With PBEsol, we obtain for B3 titanium mononitride a formation enthalpy of -1.57 eV atom⁻¹. In the lab, TiN (Fm-3m) shows a formation enthalpy of -80 kcal/mol, or -1.73 eV/atom (298 K). Calculations on AlAs$_{6}$GaSc$_{4}$ (P3m1) with r2SCAN yield a formation enthalpy of -0.90 eV atom⁻¹. With SCAN, we obtain for C$_{2}$GeSi (P3m1) (remark: doubtful: it includes the strain energy of another functional's geometry) a formation enthalpy of 0.68 eV atom⁻¹. With LDA, we obtain for B$_{2}$Fe$_{2}$MnNi (Fmm2) (remark: doubtful: it includes the strain energy of another functional's geometry) a formation enthalpy of -0.34 eV atom⁻¹. With WC, we obtain for CdHg$_{2}$SnTe$_{4}$ (Pmmm) (remark: doubtful: it includes the strain energy of another functional's geometry) a formation enthalpy of -0.20 eV atom⁻¹. Calculations on Ba$_{2}$O$_{6}$SnZr (P4/mmm) with SevenNet-l3i5 (machine-learned potential) yield a formation enthalpy of -2.73 eV atom⁻¹. Calculations on Cd$_{3}$GeIn$_{2}$O$_{8}$ (Cm) with MACE-MPA-0 (machine-learned potential) yield a formation enthalpy of -1.48 eV atom⁻¹. Calculations on MgHgZnTe3 (P3m1) (P3m1 order with 50% unlike pairs) with r2SCAN+SOC (remark: doubtful: it includes the strain energy of another functional's geometry) yield a formation enthalpy of -0.59 eV atom⁻¹.